First-principles data

With r²SCAN+rVV10, we obtain for Pd_5 cluster on the clean distorted cubic TaN(100) surface (minimum-energy configuration found, non-reacted with the surface) (remark: this method missed its lab check; rests on an intact structure that is metastable against reacting with the surface; the slab's magnetism may be an artefact; a soft, vacancy-free slab, unlike the real crystal) a binding energy per atom against isolated adatoms (positive if bound) of 0.63 eV, an energy to detach one atom as an isolated adatom of 1.14 eV, a binding energy per atom against free atoms (positive if bound) of 3.96 eV and an energy to split into adsorbed clusters of 3 and 2 atoms of 1.56 eV.
Calculations on an As dangling bond (backed by two Ga and one Al) with Se in place of the As near the interface of Al2O3 on As-terminated GaAs(001) (bottom As-terminated (001) GaAs/Al2O3 interface #2, site 1.0 Å into GaAs) with HISS (remark: one site in one model; not checked against measurements) yield a passivation reaction energy (negative if exothermic) exchanging atoms with trigonal Se and grey As (Fermi level at mid-gap of GaAs) of -0.75 eV.
With ωB97M-V/SMD//B3LYP-D4, we obtain for the reaction of H3PO4 with NbO(OH)2–ONbO(OH)2 (model compound for Nb2O5) that cleaves the Nb–O linkage in aqueous solution (pathway with the entering group first bound to the metal, at 1 M etchant with 3 more explicit waters) (remark: this method missed its lab check; includes the metal's uptake of water; the metal may hold too few waters; forms with a further bridge, which can be much lower, were left out) a Gibbs energy of the reactant complex relative to the separated reactants (25 °C) of -26.0 kJ/mol, a Gibbs energy of the first transition state relative to the separated reactants (Nb-O forms, 25 °C) of -19.5 kJ/mol, a Gibbs energy of the intermediate relative to the separated reactants (with the bond whole and a new group other than water on the metal, 25 °C) of -62.5 kJ/mol, a Gibbs energy of the second transition state relative to the separated reactants (Nb-O breaks, 25 °C) of -23.3 kJ/mol and a Gibbs energy of the product complex relative to the separated reactants (25 °C) of -39.8 kJ/mol.
With optB88-vdW//rev-vdW-DF2, we obtain for Rh(CH2CHCH2)3 adsorbed on Rh(211) precovered with 11.2 H per nm² (1.78 nm² cell) (remark: the same calculation in rev-vdW-DF2 missed its lab check on clean surfaces) an adsorption energy (negative if bound) of -2.22 eV.
Calculations on Y at the Zr position complexed with Hf at the Zr position (YZr–HfZr) in baddeleyite (ZrO2) (charge +1, spin 1, about C1 symmetry, nucleus: Hf with 7 O at 2.04 to 2.26 Å, part of the defect, 3.83 Å from the atom with the most spin) with DD-PBE0 on HSE06 geometries yield a net spin on the atom (in its Voronoi cell) of 0.000 electrons.
With LAK on r²SCAN geometries, we obtain for an O atom (bonded to 3 In and 1 Zn; 3.04 Å from the defect) at an O vacancy holding two H (charge 0; as two H on metals; the missing O was bonded to 2 In and 2 Zn; nearest metals Zn at 2.0 Å, In at 2.1 Å, Zn at 2.5 Å, In at 2.7 Å and In at 3.4 Å) in amorphous indium-zinc oxide (1:1 In:Zn) (remark: such values missed their lab check; a learned potential made the glass; the structure isn't a minimum in HSE06) a quadrupole coupling C_Q of ¹⁷O of -1.90 MHz.
Calculations on the aqueous equilibrium [Ce(C2H3O2)2(H2O)6]⁺ ⇌ [Ce(C2H3O2)2(OH)(H2O)3] + 2 H2O + H⁺ (ligand, in any protonation state: acetate) with ωB97M-V/C-PCM//B3LYP-D4 with no outer waters and a literature proton hydration energy (remark: the same calculation in ωB97M-V/SMD missed its lab check) yield a pKa at 25 °C of 8.4.
With LC-ωPBE-D3(BJ)/SMD//B3LYP-D4 with no outer waters, we obtain for the aqueous equilibrium [Cd(C6H4O2)(H2O)3] + C6H4O2²⁻ ⇌ [Cd(C6H4O2)2(H2O)2]²⁻ + H2O (ligand, in any protonation state: catecholate) (remark: the same calculation in ωB97M-V/SMD missed its lab check; the method's mean absolute error on like measurements is 10.4 log units) a log10 of the binding constant at 25 °C of 13.7.
Calculations on the reaction Si-F + H2S → Si-SH + HF of one molecule with one Si-F bond in fluorosilicate glass (SiOF) with 7 atomic percent fluorine (model composition Si36F8O68) (lowest-lying among such bonds considered) with rev-vdW-DF2 on r²SCAN+rVV10 geometries (remark: barely checked against measurements; the glass is a bond-switching model; probably about 0.2 eV too low, to judge by coupled cluster on molecules) yield a transition-state energy (relative to the free gas and the empty glass) of 1.29 eV.
Calculations on the etch step (*Si)2(*SiF)SiF + F2(g) → (*Si)(*SiF)SiF2 + *SiF (F2 breaking the Si-Si back bond; biaxially strained by -2%) on Si(100)-(2×1):F with one F per dimer atom (A_cell = 1.14 nm²) with RPBE//r²SCAN+rVV10 (remark: not checked against measurements) yield a reaction energy (from the separated reactants to the product) of -6.00 eV.
With HISS, we obtain for a Ga vacancy near the interface of HfO2 on GaN(0001) (1.6 Å into the GaN from interface 2, the N face, (000-1), of GaN against HfO2, at a site bonded to 4 N) (remark: one site in one model; the defect moves or rebonds away from this site; includes a wider rearrangement of the stack; not converged with the cell's size; the same calculation in HSE06 missed its lab check) an effective correlation energy U (charge +3) of -0.46 eV.
With LC-ωPBE-D3(BJ)/SMD//B3LYP-D4, we obtain for the reaction of HF with Sc(OH)2(H2O)–OSc(OH)2(H2O) (model compound for Sc2O3) that cleaves the Sc–O linkage in aqueous solution (pathway with the entering group first bound to the metal, at 1 M etchant with 3 more explicit waters) (remark: this method missed its lab check; the change with temperature is unreliable; the metal has fewer neighbors than in many solids, so may react far more easily than its film; the metal may hold too few waters; ωB97M-V's barriers on metals are below measured ones; forms with a further bridge, which can be much lower, were left out) a log10 of the Eyring rate per bond in s⁻¹ (80 °C, 1 mol/L of etchant) of 6.9.
With r²SCAN+rVV10, we obtain for the reaction F* + H* → HF(g) (recombinative desorption) at an adatom and the nearest rest atom (Ge-F and Ge-H) on otherwise clean adatom-reconstructed Si(111)-2×2 surface (in-plane supercell area 1.54 nm²) (remark: this method missed its lab check on barriers) an activation barrier of 1.76 eV and a reverse barrier (from the adsorbed products) of 0.39 eV.
Calculations on an In atom (bonded to 5 O; 3.00 Å from the defect) at an O vacancy holding two H (charge 0; as two H on metals; the missing O was bonded to 2 In and 1 Zn; nearest metals Zn at 2.0 Å, In at 2.1 Å, Zn at 2.9 Å, In at 3.1 Å and Zn at 3.4 Å) in amorphous In-Ga-Zn oxide (In:Ga:Zn = 2:1:2) with HSE06 on r²SCAN geometries (remark: such values missed their lab check, which had only other elements; a learned potential made the glass; includes a lasting rearrangement of the glass) yield a quadrupole coupling C_Q of ¹¹⁵In of 403 MHz.
With HSE06 ΔSCF on r²SCAN+rVV10 geometries, we obtain for a surface In atom (bonded to 5 O; 0.9 Å below the adsorbate-free surface's top heavy atom) beside intact adsorbed MoF6 on C-type (bixbyite) In2O3(111) without adsorbates (θ = 0.56 nm⁻²) (remark: its lab check passed, but had no case like this; partly dissociated, with a bond stretched by over 18%; at best metastable, as a reacted form is lower; a bond of the surface opens) a core-level In 3d5/2 binding-energy shift (relative to the substrate's own line) of 0.07 eV.
Calculations on Ca at the Sn position (CaSn) in cassiterite (SnO2) (lowest formation energy configuration for each q) with HSE06 (remark: the supercell may bias an open shell's anisotropy; not checked against measurements) yield a lowest principal value of the elastic dipole (positive if it expands the crystal) (charge 0) of 11.0 eV, a middle principal value of the elastic dipole (positive if it expands the crystal) (charge 0) of 17.8 eV and a highest principal value of the elastic dipole (positive if it expands the crystal) (charge 0) of 21.6 eV.